Calculated properties

In2SbSe5 (space group Pm, monoclinic) by r²SCAN+rVV10 → mean atomic volume 27.5 Å^3/atom
Cu3ScO6 (space group Cmmm, orthorhombic) by r²SCAN+U → bulk elastic modulus 191 GPa
Li2AsF (space group Cmcm, orthorhombic), spin-unpolarized by r²SCAN+rVV10 → enthalpy of formation -1.54 eV per atom
Cu3AlAs2 (space group P-4m2) by r²SCAN+rVV10 → theoretical energy band gap 0.00 eV
TaNb2O5 (space group P1) by DFT (r2SCAN) → net spin moment 0.00 μ_B/atom
SrHgPb (space group P63mc, hexagonal) by DFT (r2SCAN) → mean atomic volume 30.5 Å^3/atom
rhombohedral perovskite BaCeO3 by derived from r²SCAN and from the RPA on formation and cohesion (on r²SCAN's orbitals) → unsigned error in the DFT E_form relative to RPA 0.02 eV per atom
AlTaWO7 (space group P21) by r²SCAN+rVV10 → net spin moment 0.00 μ_B/atom
Al3TiO5N (space group P1, triclinic) by hybrid DFT (HSE06) → theoretical minimum direct band gap 4.68 eV
ScOsO4 (space group P21/c, monoclinic) by DFT (r2SCAN) → theoretical energy band gap 0.88 eV
TaNb4Fe4Si4(310) slab (space group I4/m, tetragonal) by DFT (r2SCAN) → γ_surf 2.67 J/m2
LiScTe2 (space group R-3m, rhombohedral) by DFT (r2SCAN) → net spin moment 0.00 μ_B/atom
Zr4PtB6 (space group Cmmm, orthorhombic) by DFT (r2SCAN) → net spin moment 0.00 μ_B/atom
HfMn2C2 (space group P-1, triclinic) by DFT (r2SCAN) (remark: the magnetic order is undecided) → net spin moment 0.96 μ_B/atom
BiRh3S6 (space group P2, monoclinic) by a learned potential, on a structure that the potential relaxed and DFT didn't → mean atomic volume of the structure optimised with a machine-learned potential and not with DFT 18.34 Å^3/atom, MLIP formation energy (MLIP-relaxed structure, no DFT relaxation) -0.480 eV per atom, MLP-predicted formation energy with respect to competing phases for a structure relaxed by the MLP only, without DFT 44 meV per atom
CaLaThB3N6 (space group P-1, triclinic) by hybrid DFT (HSE06) → theoretical minimum direct band gap 3.42 eV